- ZrPbO3 in P21/m, No. 11, at 4 GPa: DFT-r2SCAN (remark: without LO-TO splitting) top zone-centre optical mode 666 cm-1
- InV4C2Sb in P-6m2, No. 187: DFT-PBEsol (remark: without LO-TO splitting) top zone-centre optical mode 689 cm-1